Compound  Space group  System  Functional  Result
Rb3AsSe4  Pnma  (001) surface, slab: large  the study of adsorption in HSE06+D4 (starting from r2SCAN's structures)  energy of adsorption of hydrogen from D4-corrected HSE06 0.61 eV
rock-salt MnTe  Fm-3m  -  r2SCAN+rVV10  effective mass of electrons 0.29 m_0
Lu₃Bi₅O₁₂  I4̄3m, #217  -  r2SCAN  compression modulus 75 GPa
TaZn₂Ga(1 1 1) surface  P4/mmm, #123  -  r2SCAN  surface energy γ 1.65 J/m^2